DFT results

With r2SCAN molecular dynamics, we obtain for one impact of a neutral 50 eV Ar atom on Si(100)-(2×1), with one F on each dimer atom (incident at 75° from the normal, on a line that passes 1.24 Å from F 1.5 Å above the top and 0.74 Å from F 1.5 Å above the top, slab at 0 K, depths below the host's highest atom, negative above it) (remark: one trajectory, not a mean) a depth of the projectile (at 98.2 fs) of -4.36 Å. With r2SCAN molecular dynamics, we obtain for one impact of a neutral 15 eV Ar atom on clean W(110) dosed with 14.2 O atoms per nm² (incident along the normal, on a line that passes 1.43 Å from O 1.2 Å above the top and 1.75 Å from O 1.2 Å above the top, slab at 0 K, depths below the host's highest atom, negative above it) (remark: one trajectory, not a mean) a depth of the projectile (at 64.6 fs) of -2.19 Å, a depth of the projectile (at 77.4 fs) of -2.84 Å, a depth of the projectile (at 89.4 fs) of -3.48 Å, a depth of the projectile (at 101.3 fs) of -4.12 Å and a depth of the projectile (at 113.1 fs) of -4.76 Å.